Computed values

crystal  system  functional  remark  number of conduction-band electrons per donor  calculated host bandgap before doping [eV]
β-Ga2O3 (space group C2/m) doped with 9.5×10²⁰ cm⁻³ Zr substituting for 2.5% of the Ga  neutral dopant in a periodic supercell, site coordinated by 6 O, undoped r2SCAN lattice parameters, without SOC  HSE06 on r²SCAN geometries  not checked against measurements  1  4.151